[DFT (r2SCAN)] half-Heusler MgPtSb: real relative permittivity (n² − k²) at 633 nm = -2.9, absorptive part ε_2 of the complex permittivity for 633 nm light = 2.8
[DFT (r2SCAN)] EuInN (P4/nmm): real relative permittivity (n² − k²) at 633 nm = -2.5, absorptive part ε_2 of the complex permittivity for 633 nm light = 5.2
[DFT (r2SCAN)] RhPd2 (Immm): real relative permittivity (n² − k²) at 633 nm = -22, absorptive part ε_2 of the complex permittivity for 633 nm light = 26
[DFT (r2SCAN)] Sc-Mg-In compound Sc2MgIn2 (P4/mbm, No. 127): real relative permittivity (n² − k²) at 633 nm = -5.4, absorptive part ε_2 of the complex permittivity for 633 nm light = 11
[DFT (r2SCAN)] Na3Cd4F12 (Im-3): real relative permittivity (n² − k²) at 633 nm = 0.68, absorptive part ε_2 of the complex permittivity for 633 nm light = 0.59
[DFT (r2SCAN)] Zn-In-Ga compound Zn6InGa6 (Immm, No. 71): real relative permittivity (n² − k²) at 633 nm = -49, absorptive part ε_2 of the complex permittivity for 633 nm light = 26
[DFT (r2SCAN)] Mg15Sb (magnesium antimonide) (P-6m2, No. 187): real relative permittivity (n² − k²) at 633 nm = -31, absorptive part ε_2 of the complex permittivity for 633 nm light = 16
[DFT (r2SCAN)] U-Co compound UCo (I213, No. 199): real relative permittivity (n² − k²) at 633 nm = 5.4, absorptive part ε_2 of the complex permittivity for 633 nm light = 45